hafnium titanium germanide (HfTiGe) (P4/nmm), neutral vacant Ge site, 24-atom cell
functional: r2SCAN
average outward displacement of the defect's nearest neighbors: -0.010 Å
largest displacement of a host atom: 0.106 Å

In7AlP6As2 (R3m)
functional: r2SCAN
cell length a: 4.173 Å
c-axis length: 81.88 Å

intermetallic Pt3AgCu8(0 0 1) surface (C2/m), 6.4 Å film
functional: HSE06
remark: doubtful: the cells may differ in a second way, such as a distortion that only some of them made, so their differences needn't come from the stated change
workfunction: 4.90 eV

Ca2FeRu3Si2P2 (C2)
functional: PBEsol
D(E) averaged from about 0.4 eV below to about 0.4 eV above EF: 0.529 states/eV per atom
E_mix (ref. CaFe2SiP and CaRu2SiP, both I4mm): 14.28 meV atom⁻¹